TASK run on V_O near the m-HfO2(001)/a-SiO2 interface, 4.6 Å from interface 2 in a-SiO2, coordinated by 2 Si (remark: one site in one model; shallow levels aren't counted) finished: most stable charge state for EF at the valence band maximum of monoclinic HfO2 = 2 e, most stable charge state with the Fermi level at the conduction-band minimum of monoclinic HfO2 = 0.00 e